DFT results

We ran HISS on a Si dangling bond (backed by two C and one N) with added O near the interface of nitrided SiO2 on 4H-SiC(11-20) (0.7 Å into the 4H-SiC from interface 2) (remark: one site in one model; a lower structure may be missing; the same calculation in HSE06 missed its lab check) and found that its transition level above valence band of 4H-SiC (0/-1) is 1.09 eV.